Simulation summary

Calculations on the reaction [C4H9S]* + Ru(tmm)(CO)3 → [C4H9S]Ru(tmm)(CO)2* + CO (Ru(tmm)(CO)3 = tricarbonyl(trimethylenemethane)ruthenium) at a full inhibitor layer of butanethiol (bound by BuSH + OH* → C4H9S* + H2O; 5.6 per nm²), less one molecule per cell, on native copper oxide modeled as Cu2O(100) with 5.6 bridging OH nm⁻² (A = 1.43 nm², P = 10 Pa) with transition-state theory on optB88-vdW//r²SCAN+rVV10 (remark: not checked against measurements; from a constrained structure, not a true saddle; the final products' energy is unknown; with estimated vibrations) yield a log10 of the net rate per site in s⁻¹, ignoring competing reactions (150 °C) of -45.8, a log10 of the net rate per site in s⁻¹, ignoring competing reactions (250 °C) of -37.3 and a log10 of the net rate per site in s⁻¹, ignoring competing reactions (350 °C) of -31.5.
Calculations on the reaction O-[C6H15Si]* + Ru(EtCp)2 → O-Ru(EtCp)* + [C6H15Si]EtCp (Ru(EtCp)2 = bis(ethylcyclopentadienyl)ruthenium) at a full inhibitor layer of butyl(dimethylamino)dimethylsilane (bound by SiMe2(nBu)(NMe2) + H* → SiC6H15* + C2H7N; 0.7 per nm²) on model SiOCH: methylated a-SiO2, 2.8 Si-CH3 nm⁻², 1.4 OH nm⁻² (A = 1.45 nm², P = 10 Pa) with transition-state theory on optB88-vdW//r²SCAN+rVV10 (remark: not checked against measurements; a higher saddle may lie on the way; from a constrained structure, not a true saddle; one patch of a glass that a learned potential made; the slab may have a lower form; with estimated vibrations) yield a log10 of the net rate per site in s⁻¹, ignoring competing reactions (150 °C) of -37.0, a log10 of the net rate per site in s⁻¹, ignoring competing reactions (250 °C) of -29.1 and a log10 of the net rate per site in s⁻¹, ignoring competing reactions (350 °C) of -24.0.
With transition-state theory on HSE06-D3(BJ)//r²SCAN+rVV10, we obtain for the reaction BuNH2 → C4H10N* + H* (by N-H scission; BuNH2 = butylamine) on amorphous Al2O3 with 7.2 OH per nm² (1.11 nm² cell, gas at 10 Pa) (remark: r2SCAN+rVV10 missed its lab check on sticking probabilities; one patch of a glass that a learned potential made; the product can fall back, so it assumes a further step that takes 1 s; the slab has a lower form; with estimated vibrations) a log10 of the net rate per site in s⁻¹, ignoring competing reactions (150 °C) of -15.4, a log10 of the net rate per site in s⁻¹, ignoring competing reactions (250 °C) of -12.5, a log10 of the net rate per site in s⁻¹, ignoring competing reactions (350 °C) of -12.0 and a log10 of the net rate per site in s⁻¹, ignoring competing reactions (450 °C) of -12.3.
With transition-state theory on r²SCAN+rVV10, we obtain for the reaction O-H* + HfCp(NMe2)3 → O-Hf(C5H5)(NMe2)2* + HNMe2 (HfCp(NMe2)3 = (cyclopentadienyl)tris(dimethylamido)hafnium) at a full inhibitor layer of ethanol (bound by EtOH + OH* → C2H5O* + H2O; 5.9 per nm²), less one molecule per cell, on amorphous HfO2 with 6.7×10¹⁴ OH/cm² (A = 1.19 nm², P = 10 Pa) (remark: not checked against measurements; one patch of a glass that a learned potential made; with estimated vibrations) a log10 of the net rate per site in s⁻¹, ignoring competing reactions (150 °C) of -24.4, a log10 of the net rate per site in s⁻¹, ignoring competing reactions (250 °C) of -21.1 and a log10 of the net rate per site in s⁻¹, ignoring competing reactions (350 °C) of -18.9.
Calculations on the reaction [C5H7O2]* + HfCl4 → Cl* + [C5H7O2]HfCl3* at a full inhibitor layer of acetylacetone (enol) (bound by Hacac + OH* → C5H7O2* + H2O; 3.1 per nm²), less one molecule per cell, on amorphous Ta2O5 with 4.7×10¹⁴ OH/cm² (A = 1.27 nm², P = 10 Pa) with transition-state theory on r²SCAN+rVV10 (remark: not checked against measurements; a higher saddle may lie on the way; from a constrained structure, not a true saddle; one patch of a glass that a learned potential made; the product can fall back, so it assumes a further step that takes 1 s; the slab has a lower form; with estimated vibrations) yield a log10 of the net rate per site in s⁻¹, ignoring competing reactions (150 °C) of -19.4, a log10 of the net rate per site in s⁻¹, ignoring competing reactions (250 °C) of -15.7 and a log10 of the net rate per site in s⁻¹, ignoring competing reactions (350 °C) of -13.2.
Calculations on the reaction Ru(dmbd)(CO)3 → C9H9O3Ru* + H* (by C-H scission; Ru(dmbd)(CO)3 = tricarbonyl(2,3-dimethylbutadiene)ruthenium) at a full inhibitor layer of butanal (bound by butanal → C4H7O* + ½ H2; 3.8 per nm²), less one molecule per cell, on clean Ru(0001) (A = 1.57 nm², P = 10 Pa) with transition-state theory on optB88-vdW//r²SCAN+rVV10 (remark: not checked against measurements; assumes that the H is carried off; with estimated vibrations) yield a log10 of the net rate per site in s⁻¹, ignoring competing reactions (150 °C) of -2.5, a log10 of the net rate per site in s⁻¹, ignoring competing reactions (250 °C) of -2.6 and a log10 of the net rate per site in s⁻¹, ignoring competing reactions (350 °C) of -2.6.
Calculations on the reaction Si(nPr)(OMe)3 → C6H15O3Si* + H* (by C-H scission; Si(nPr)(OMe)3 = trimethoxy(propyl)silane) on clean Cu(111) (A = 1.48 nm², P = 10 Pa) with transition-state theory on rev-vdW-DF2//r²SCAN+rVV10 (remark: this method missed its lab check on sticking probabilities; assumes that the H is carried off; with estimated vibrations) yield a log10 of the net rate per site in s⁻¹, ignoring competing reactions (150 °C) of -7.8, a log10 of the net rate per site in s⁻¹, ignoring competing reactions (250 °C) of -6.8, a log10 of the net rate per site in s⁻¹, ignoring competing reactions (350 °C) of -6.1 and a log10 of the net rate per site in s⁻¹, ignoring competing reactions (450 °C) of -5.5.
With transition-state theory on rev-vdW-DF2//r²SCAN+rVV10, we obtain for the reaction HfCp(OMe)3 → C8H13HfO3* + H* (by C-H scission; HfCp(OMe)3 = (cyclopentadienyl)trimethoxohafnium) at a full inhibitor layer of aniline (bound by aniline → C6H6N* + ½ H2; 2.0 per nm²) on clean W(110) (A = 1.48 nm², P = 10 Pa) (remark: not checked against measurements; assumes that the H is carried off; with estimated vibrations) a log10 of the net rate per site in s⁻¹, ignoring competing reactions (150 °C) of -1.5, a log10 of the net rate per site in s⁻¹, ignoring competing reactions (250 °C) of -2.6 and a log10 of the net rate per site in s⁻¹, ignoring competing reactions (350 °C) of -3.4.
Calculations on the reaction Mo(MeCp)(CO)2(NO) → Mo(MeCp)(CO)(NO)* + CO (Mo(MeCp)(CO)2(NO) = dicarbonyl(methylcyclopentadienyl)(nitrosyl)molybdenum) on amorphous Si3N4 surface with 4.3 NH2 nm⁻² and 4.3 NH nm⁻² (A = 1.16 nm², P = 10 Pa) with transition-state theory on ωB97M-V//r²SCAN+rVV10 (remark: r2SCAN+rVV10 missed its lab check on sticking probabilities; its edge-sharing tetrahedra may be unusually reactive; one patch of a glass that a learned potential made; the slab has a lower form) yield a log10 of the net rate per site in s⁻¹, ignoring competing reactions (150 °C) of -4.7, a log10 of the net rate per site in s⁻¹, ignoring competing reactions (250 °C) of -4.1, a log10 of the net rate per site in s⁻¹, ignoring competing reactions (350 °C) of -3.7 and a log10 of the net rate per site in s⁻¹, ignoring competing reactions (450 °C) of -3.4.
With transition-state theory on rev-vdW-DF2//r²SCAN+rVV10, we obtain for the reaction O-H* + WF6 → O-WF5* + HF on O-terminated TiN(111) with 1 ML O on the sites of the next N layer and H on 1/3 of the O atoms (A = 0.93 nm², P = 10 Pa) (remark: this method missed its lab check on sticking probabilities; crowded by its periodic images; the adsorbed molecule is an ion) a log10 of the net rate per site in s⁻¹, ignoring competing reactions (150 °C) of -0.7, a log10 of the net rate per site in s⁻¹, ignoring competing reactions (250 °C) of -0.5, a log10 of the net rate per site in s⁻¹, ignoring competing reactions (350 °C) of -0.4 and a log10 of the net rate per site in s⁻¹, ignoring competing reactions (450 °C) of -0.3.
With transition-state theory on HSE06-D3(BJ)//r²SCAN+rVV10, we obtain for the reaction Ru(tmm)(CO)3 → Ru(tmm)(CO)2* + CO (Ru(tmm)(CO)3 = tricarbonyl(trimethylenemethane)ruthenium) at a full inhibitor layer of butylphosphonic acid (bound by BuPO3H2 + OH* → PC4H10O3* + H2O; 3.4 per nm²), less one molecule per cell, on amorphous TiO2 with 4.1×10¹⁴ OH/cm² (A = 1.46 nm², P = 10 Pa) (remark: not checked against measurements; a lower path may exist; no saddle was found; one patch of a glass that a learned potential made; the products lie above the transition state; the reference layer relaxed to a lower form; with estimated vibrations) a log10 of the net rate per site in s⁻¹, ignoring competing reactions (150 °C) of -24.8, a log10 of the net rate per site in s⁻¹, ignoring competing reactions (250 °C) of -20.1 and a log10 of the net rate per site in s⁻¹, ignoring competing reactions (350 °C) of -17.0.
Calculations on the reaction O-H* + MoOCl4 → O-MoCl4(OH)* on (0001) face of 4H-SiC with a single OH on every outermost silicon (A = 0.98 nm², P = 10 Pa) with transition-state theory on rev-vdW-DF2//r²SCAN+rVV10 (remark: this method missed its lab check on sticking probabilities; a lower path may exist; an electron probably moves on adsorption; on the hexagonally stacked one of this polytype's two terraces; the product can fall back, so it assumes a further step that takes 1 s; with estimated vibrations) yield a log10 of the net rate per site in s⁻¹, ignoring competing reactions (150 °C) of -23.1, a log10 of the net rate per site in s⁻¹, ignoring competing reactions (250 °C) of -21.5, a log10 of the net rate per site in s⁻¹, ignoring competing reactions (350 °C) of -20.4 and a log10 of the net rate per site in s⁻¹, ignoring competing reactions (450 °C) of -19.6.